{"compound": "Zr3S4Se2", "system": "isolated sheet", "method": "DFT-PBEsol", "electron affinity χ [eV]": 5.29}
{"compound": "SnO2", "system": "sheet", "method": "HSE06@PBE", "electron affinity χ [eV]": 5.35}
{"compound": "TiS2 (titanium disulfide)", "system": "isolated sheet, under an in-plane biaxial strain of +3%", "method": "DFT-PBEsol", "electron affinity χ [eV]": 5.72}
{"compound": "In2TeSe", "system": "sheet", "method": "vdW-DF-cx", "remark": "doubtful", "electron affinity χ [eV]": 4.40}